VMo₂SiC in Cmcm by DFT-r2SCAN → net spin moment 0.00 Bohr magnetons per atom
TlIn₃I₄ in Pm by r2SCAN+rVV10 → net spin moment 0.00 Bohr magnetons per atom